DFT results

[DFT (PBEsol)] ruthenium aluminide (RuAl) (Pm-3m), step edge parallel to [1-10] between (110) terraces, one-layer step without reconstruction, taken from a (5 5 -1) vicinal with 14.9 Å terraces, most stable PBEsol edge at the centre of the chemical potential window, lowest coordination at Al (CN 7), 0.5 more Al per period along the step than bulk and terraces account for, reported for the Al atom of CN 13, counting neighbours out to 3.09 Å: atomic shift from the bulk-truncated position perpendicular to the vicinal plane (positive toward the vacuum) = 0.02 Å, mean signed deviation of bond lengths from their bulk values = -0.1 %